First-principles data

At the r²SCAN+D3(BJ) level, VSn3Se8 in P-3m1 shows a formation energy per atom of -0.48 eV per atom.
At the PBEsol level, neutral Mn on the Ni site (MnNi) (site 2 of 2) in MnNi3 in #139 (32-atom cell) (remark: not the ground state; doubtful) shows a density of electronic states g(E) within roughly 0.4 eV on either side of the Fermi level of 1.469 states/eV per atom, an electron spin polarization in an energy window around E_F of 19.76 %, a total spin magnetic moment of the cell of 23.18 μ_B and a largest atomic spin magnetic moment of 2.744 μ_B.
At the r²SCAN level, a neutral Sc monovacancy (VSc) (8-fold site) in Cu2IrSc4Zn in #166 (32-atom cell, from the pure elements) shows an E_form of 2.83 eV.
According to MS-B86bl, ordered LaAs0.5Sb0.5 in #123 has a calculated energy band gap of 0.00 eV.
At the r²SCAN-L level, AlNV2 in #166 shows a calculated energy band gap of 0.00 eV.
According to r²SCAN, neutral interstitial H (H_i) in ordered Ga0.5Al0.5P0.875As0.125 in #1 (32-atom cell) (remark: doubtful) has a total spin magnetic moment of the cell of 0.333 μ_B and a largest atomic spin magnetic moment of 0.022 μ_B.
According to HSE06, the (010) face of ordered In0.25Al0.75Sb in #8 (4.4 Å film) has a calculated energy band gap of 1.96 eV.
According to r²SCAN+SOC, the (110) face of Ag7Cu3 in #99 (6.0 Å film) (remark: doubtful: it includes the strain energy of another functional's geometry) has an E_surf of 1.14 J/m2.
According to optB88-vdW, the (001) face of Ag2BaHfSe4 in #23 (8.5 Å film) has an ionization potential (IP) of 5.63 eV.
At the PET-OMat-S (machine-learned potential) level, AgAu2In6Ni3Pd3 in #146 shows a compression modulus of 100 GPa.
At the r²SCAN level, a neutral Y monovacancy (VY) in CuGa4Pd3Y2 in #115 (30-atom cell, from the pure elements) shows an E_form of 3.89 eV.
According to r²SCAN, a neutral Se monovacancy (VSe) (site 1 of 4) in ordered CdS0.5Se0.5 in #160 (48-atom cell) has an average outward displacement of the defect's nearest neighbors of -0.371 Å and a maximum host-atom displacement of 0.735 Å.